ThFe4P12 (space group Im-3), neutral phosphorus vacancy defect, supercell size: 34 atoms, reference: pure elements; TPSS (remark: doubtful: it includes the strain energy of another functional's geometry); formation energy: 3.9 eV